| Formula | Symmetry | Functional | Result | experimental value |
|---|---|---|---|---|
| tetragonal indium sulfide (InS) | #91 | r2SCAN+rVV10, averaged at 300 K | average hole effective mass 0.35 mₑ | - |
| demicheleite-(I) (BiSI) | #62 | r2SCAN+rVV10, averaged at 300 K | average hole effective mass 1.24 mₑ | - |
| monoclinic As5 Cu1 Ga2 Si2 | #5 | a calculation of effective masses (r2SCAN on HSE06's structure, without spin-orbit coupling) | average hole effective mass 0.43 mₑ; conduction-band density of states effective mass 0.27 mₑ; effective electron mass m_n* in the direction of lowest mass 0.16 mₑ; m*_e along the heaviest axis 0.21 mₑ; interband spacing to the next-higher band at the electron band edge 0.22 eV; DOS effective mass m_d* for holes 0.90 mₑ | - |
| rhombohedral radium actinium tantalum oxide (Ra2AcTaO6) | #146 | a calculation of effective masses (r2SCAN on HSE06's structure, without spin-orbit coupling) | average hole effective mass 3.85 mₑ; conduction-band density of states effective mass 0.38 mₑ; effective electron mass m_n* in the direction of lowest mass 0.33 mₑ; m*_e along the heaviest axis 0.42 mₑ; interband spacing to the next-higher band at the electron band edge 1.00 eV; DOS effective mass m_d* for holes 11.33 mₑ | - |
| orthorhombic thallium vanadium oxide (TlVO3) | #57 | r2SCAN+rVV10, averaged at 300 K | average hole effective mass 2.09 mₑ | - |
| monoclinic rhodium iodide (RhI3) | #12 | r2SCAN+rVV10, averaged at 300 K | average hole effective mass 3.34 mₑ | - |
| NaYO2 | P63/mmc | a calculation of effective masses (r2SCAN on HSE06's structure, without spin-orbit coupling) | average hole effective mass 2.10 mₑ; conduction-band density of states effective mass 0.46 mₑ; effective electron mass m_n* in the direction of lowest mass 0.46 mₑ; m*_e along the heaviest axis 0.48 mₑ; interband spacing to the next-higher band at the electron band edge 1.69 eV; DOS effective mass m_d* for holes 7.96 mₑ | - |
| CdSnI4 | Pmma | r2SCAN, averaged at 300 K | average hole effective mass 0.44 mₑ | - |
| chalcopyrite ZnSiP2 | I-42d | a calculation of effective masses (r2SCAN on HSE06's structure, without spin-orbit coupling) | average hole effective mass 0.47 mₑ; conduction-band density of states effective mass 0.47 mₑ; effective electron mass m_n* in the direction of lowest mass 0.28 mₑ; m*_e along the heaviest axis 0.98 mₑ; interband spacing to the next-higher band at the electron band edge 0.59 eV; DOS effective mass m_d* for holes 0.49 mₑ | hole mass = 0.4 m_e, electron mass = 0.4 m_e (single crystal) |
| tetragonal lead oxide (Pb3O4) | #135 | r2SCAN, averaged at 300 K | average hole effective mass 1.66 mₑ | - |
| rhombohedral B2 Mg3 O6 | #167 | r2SCAN+rVV10, averaged at 300 K | average hole effective mass 1.54 mₑ | - |
| cubic gallium chromium oxide (Ga5Cr3O12) | #199 | r2SCAN+U, averaged at 300 K | average hole effective mass 15.62 mₑ | - |